At the rev-vdW-DF2 level, CH<sub>3</sub>CH* dissociation into CH<sub>3</sub>C* and H* on the Si-terminated C49-TiSi<sub>2</sub>(021) surface (a < c < b) shows a C-H distance in the transition state (breaking bond) of 1.63 Å, a magnitude of the transition state's imaginary frequency (rigid slab) of 891 cm-1, a net Bader charge on the adsorbate in the transition state of -1.49 e and a zero-point correction to the forward barrier of -0.14 eV.

At the rev-vdW-DF2 on r2SCAN+rVV10 geometries level, one CO2 molecule in amorphous organosilicate dielectric (SiCOH) averaging 0.33 methyl groups per silicon atom (simulated as Si<sub>30</sub>C<sub>10</sub>O<sub>55</sub>H<sub>30</sub>) (at one cell's bottleneck, centred 2.36 Å from the nearest atom of the undisturbed glass, closest contact O to H 2.35 Å) (remark: not checked against measurements; the glass is a bond-switching model; one of the path's saddles is unconfirmed, so the barrier may be too low) shows a barrier to permeation (highest point of the easiest path through the glass, relative to the free gas) of 0.56 eV and a barrier to diffusion (highest point of the easiest path through the glass, relative to the lowest site) of 0.90 eV.

According to DFT-HSE06, a Cu dopant on a Hf site in ordered Hf<sub>0.5</sub>Zr<sub>0.5</sub>O<sub>2</sub> in Pc (polar orthorhombic phase, Hf and Zr in alternate (001) planes, charge 0, spin 3/2, about C1 symmetry, nucleus: Zr with 7 O at 2.03 to 2.29 Å, 3.62 Å from the atom with the most spin) (remark: hardly checked against measurements for such a metal; a lower, rearranged state exists; the isotropic part lacks core polarization) has an axial ⁹¹Zr hyperfine coupling b (A∥ = a + 2b) of -0.84 MHz.

At the HSE06 ΔSCF on r2SCAN geometries level, C on O's site next to Ge on Ga's site in beta-Ga2O3 in C2/m (charge +1, on the O site with 3 Ga at 1.84 to 1.94 Å and the Ga site with 4 O at 1.84 to 1.87 Å, atom: Ga with 5 O at 1.95 to 2.20 Å and 1 C at 2.00 Å, 2.0 Å from the defect) (remark: such values missed their lab check, which had only other elements) shows a core-level Ga 2p binding-energy shift (relative to the same site in the perfect crystal) of -0.10 eV and a core-level Ga 2p binding-energy shift (relative to the mean over Ga's sites in the perfect crystal) of -0.14 eV.

At the rev-vdW-DF2 level, the dissociation step *CH<sub>3</sub>OH → *CH<sub>3</sub> + *OH on the (111) facet of Ni shows a C-O distance in the transition state (breaking bond) of 1.95 Å, a magnitude of the transition state's imaginary frequency (rigid slab) of 506 cm-1, a net Bader charge on the adsorbate in the transition state of -0.21 e and a zero-point correction to the forward barrier of -0.14 eV.

According to PBE0-D3(BJ)//ωB97X-D3(BJ), gaseous OsOCl (name: chlorooxoosmium) (remark: not checked against measurements; a ground state's spin is unsure) has an adiabatic ionization energy of 9.28 eV.

According to r2SCAN+rVV10, w-AlN:La with La at 16.7% of cation sites, filling adjacent (0001) cation layers successively (stress-free, Al40La8N48 cell) has a volume per cation site of 23.78 Å³, a c/a ratio of 1.642 and a mean internal parameter u of 0.3787.

At the transition-state theory on ωB97M-V//r2SCAN+rVV10 level, the reaction [C4H12NSi]* + Hf(NMe2)4 → NMe2* + [C4H12NSi]Hf(NMe2)3* (Hf(NMe2)4 = tetrakis(dimethylamido)hafnium) at a full inhibitor layer of (dimethylamino)trimethylsilane (bound by SiMe3(NMe2) → SiC4H12N* + CH3*; 0.9 per nm²) on clean amorphous Al<sub>2</sub>O<sub>3</sub> (1.11 nm² cell, gas at 10 Pa) (remark: not checked against measurements; a higher saddle may lie on the way; an unconfirmed saddle; one patch of a glass that a learned potential made; the product can fall back, so it assumes a further step that takes 1 s; with estimated vibrations) shows a log10 of the net rate per site in s⁻¹, ignoring competing reactions (150 °C) of -4.0, a log10 of the net rate per site in s⁻¹, ignoring competing reactions (250 °C) of -5.5 and a log10 of the net rate per site in s⁻¹, ignoring competing reactions (350 °C) of -7.4.

According to DFT-HSE06, La-substituted m-phase HfO<sub>2</sub> (P21/c) with a La cation fraction of 6.25% and a compensating O-vacancy fraction of 1.56% (stress-free, one quasi-random Hf30La2O63 cell) (remark: not checked against measurements) has a shortest edge of the pseudocubic cell of 5.155 Å, a middle edge of the pseudocubic cell of 5.216 Å and a longest edge of the pseudocubic cell of 5.325 Å.

According to CCSD(T)//PBE0-D3(BJ), the gas-phase reaction PMe2Cl → PMe2 + Cl has a bond dissociation enthalpy at 298 K of 347.2 kJ/mol.

According to harmonic transition-state theory on rev-vdW-DF2, the surface step CH<sub>3</sub>C(C)CH<sub>2</sub>* + O* → CH<sub>3</sub>C(C)CH* + OH* on the (110) face of molybdenum (remark: this method missed its lab check on barriers) has a log10 of the forward rate constant in s⁻¹ (200 °C, per site at unit coverages) of 0.6, a log10 of the forward rate constant in s⁻¹ (300 °C, per site at unit coverages) of 2.8, a log10 of the forward rate constant in s⁻¹ (400 °C, per site at unit coverages) of 4.3 and a log10 of the backward rate constant in s⁻¹ (300 °C, per site at unit coverages) of 7.3.

According to DFT-r2SCAN, an O atom (bonded to 2 Ga and 1 Zn at 1.87 to 1.88 Å) in a-GaZnO (Ga:Zn = 5:1) (defect-free, quenched sample 2) (remark: such values missed their lab check; a learned potential made the glass) has a quadrupole coupling C_Q of ¹⁷O of 5.41 MHz and a field-gradient asymmetry η of 0.31.